[r2SCAN] CrO(SeO₃) in No. 11: mass per unit volume = 4.09 g/cm³, energy above the lowest-energy combination of other phases = 83 meV/atom, cohesive energy Ec = 4.27 eV per atom